compound  space group  functional  remark  result
ZrCrNi₄  F4̄3m  rev-vdW-DF2  not the ground state  electronic density of states near the Fermi level (within about 0.4 eV) 1.033 states/eV per atom; spin polarization ratio near the Fermi energy 11.82 %; maximum site-projected spin moment 3.247 μ_B
TiIrAu  C2/m  r2SCAN+rVV10  -  electronic density of states near the Fermi level (within about 0.4 eV) 0.547 states/eV per atom